{"formula": "C7H5ClO2Os", "sg": "#14", "xc": "r2SCAN+rVV10", "E_coh (SOC) [eV per atom]": 5.31}
{"formula": "K3Co2PaO6", "sg": "#12", "xc": "r2SCAN+U shifted to the HSE06 gap", "refractive index in the long-wavelength limit": 1.90, "clamped-ion dielectric permittivity ε(∞)": 3.61, "index of refraction n for 589 nm light": 1.94, "Δn (long-wavelength limit)": 0.085, "birefringence (λ = 589 nm)": 0.096, "Abbe value": 35}